Formula & Symmetry & Functional & Permittivity at 633 nm (ε1) & Permittivity at 633 nm (ε2) \\
\hline
orthorhombic Y3RhZn2 & Cmmm & r²SCAN & -2.6 & 11 \\
rhombohedral Ti2Pt3Zn2 & R-3m & r²SCAN & 3.2 & 20 \\